| crystal | space group | functional | lowest zone-centre optic mode frequency (negative when imaginary) [cm⁻¹] |
|---|---|---|---|
| Si3Ge2Sn | Imm2 | DFT (PBE) | 63.28 |
| Ru2PtNi | P4mm | MACE-MPA-0 (machine-learned potential) | 92.43 |
| Mo3CrN4 | P-6m2 | PET-OMat-S (machine-learned potential) | 103.8 |
| TiTaSiGe | Cm | PET-OMat-S (machine-learned potential) | 94.69 |
| ordered Cd<sub>0.5</sub>Zn<sub>0.5</sub>Cl<sub>2</sub> | C2/m, no. 12 | PET-OMAD-S+D3(BJ) (machine-learned potential) | 58.28 |
| Ti<sub>2</sub>LiNaO<sub>4</sub> | C2/m, no. 12 | MACE-MPA-0 (machine-learned potential) | 97.01 |
| ordered Zr<sub>0.5</sub>Ti<sub>0.5</sub>Si | Pmn2<sub>1</sub>, no. 31 | SevenNet-0 (machine-learned potential) | 119.8 |
| HgCdSeTe | P3m1, no. 156 | PET-OMat-S (machine-learned potential) | 23.43 |